Calculated properties

Ga_Hf point defect close to the interface of amorphous HfO2 on amorphous InGaZn4O7, 1.0 Å from interface 1 in a-HfO2, coordinated by 7 O; r2SCAN (remark: one site in one model; one charge is only metastable; the glass itself may hold the carrier; the same calculation in HSE06 missed its lab check); transition level above valence band of amorphous InGaZn4O7 (0/-1): -0.04 eV